Computed values

LiSrP (P4/nmm)
functional: hybrid DFT (HSE06)
cell volume per atom: 22 A^3/atom

AlTaN2 (P63/mmc)
functional: DFT (r2SCAN)
formation energy: -1.4 eV atom⁻¹

Pr<sub>6</sub>Y<sub>17</sub>Mg<sub>4</sub>Pt<sub>7</sub> (P6<sub>3</sub>mc)
functional: DFT (PBEsol)
cell volume per atom: 27 A^3/atom

Be<sub>3</sub>GePN<sub>5</sub> (P-4)
functional: DFT (r2SCAN)
formation energy: -1.0 eV atom⁻¹

NdNiSi2 (Cmcm), (111) surface, no spin
functional: DFT (r2SCAN)
vacuum work function: 4.0 eV

BiNiSe (Pmn21), (010) surface
functional: r2SCAN+rVV10
surface energy σ: 0.7 J m⁻²

monocalcium gallate (Cmcm)
functional: DFT (r2SCAN)
ρ: 5.56 g/cm3
energy above the lowest-energy combination of other phases: 48 meV atom⁻¹
cohesive energy (E<sub>coh</sub>): 5.11 eV atom⁻¹

B9C2N9 (Cm)
functional: hybrid DFT (HSE06)
computed smallest direct gap: 2.69 eV

Cu8MgCd15In7BS32 (P1)
functional: r2SCANh
formation energy: -0.7 eV atom⁻¹

Co₃ErSi₂ (Imma, orthorhombic), (1 3 0) facet, NM calculation
functional: DFT (r2SCAN)
surface energy σ: 2.4 J m⁻²

K<sub>2</sub>Nd<sub>18</sub>Te<sub>21</sub> (P-3)
functional: r2SCAN+rVV10
remark: 4f levels left out
computed E<sub>gap</sub>: 0.0 eV

TlDyS<sub>2</sub> (R-3m)
functional: hybrid DFT (HSE06)
cell volume per atom: 26 A^3/atom

K2Lu2HfO6 (C2/m)
functional: hybrid DFT (HSE06)
computed E<sub>gap</sub>: 5.7 eV

ZrTaSi (I4/mmm)
functional: DFT (r2SCAN)
ρ: 9.16 g/cm3
cohesive energy (E<sub>coh</sub>): 6.87 eV atom⁻¹
density of states at the Fermi level: 0.448 per eV per atom

NaGdI<sub>4</sub> (P2/m)
functional: DFT (r2SCAN)
energy of the lowest non-ferromagnetic order relative to the ferromagnetic state: -1 meV per magnetic atom

TiNiB<sub>3</sub> (Cmcm)
functional: DFT (r2SCAN)
computed E<sub>gap</sub>: 0.0 eV

ZnNbF<sub>6</sub> (R-3)
functional: r2SCANh
formation energy: -3.1 eV atom⁻¹

zircon-type gadolinium orthovanadate (100)
functional: DFT (r2SCAN)
ionization potential (IP): 7.5 eV

CaLa<sub>2</sub>Y<sub>2</sub>W<sub>2</sub>O<sub>12</sub> (C2/m)
functional: G0W0@r2SCAN (with r2SCAN's spin-orbit coupling added)
computed lowest direct G₀W₀ quasiparticle gap including SOC: 3.31 eV
computed energy difference between the lowest direct and fundamental quasiparticle gaps (G₀W₀ including spin–orbit coupling): 0.02 eV

PaS<sub>2</sub>I (Cmcm)
functional: hybrid DFT (HSE06)
computed smallest direct gap: 0.77 eV
computed E<sub>g</sub> (with SOC): 0.60 eV

ordered Hf<sub>0.75</sub>Zr<sub>0.25</sub>Ni (Pmm2)
functional: DFT (r2SCAN)
magnetization M: 0.0 Bohr magnetons per atom

SrMgTe2 (I4/mcm)
functional: r2SCAN+rVV10
B<sub>0</sub>: 39 GPa

Ti<sub>6</sub>N<sub>5</sub> (10-1) (C2/m)
functional: DFT (PBEsol)
surface energy σ: 1.8 J m⁻²

Ca<sub>3</sub>Al<sub>2</sub>Hf<sub>2</sub>SiO<sub>12</sub> (100) (I4<sub>1</sub>/acd)
functional: DFT (r2SCAN)
remark: may be polar
surface energy σ: 1.8 J m⁻²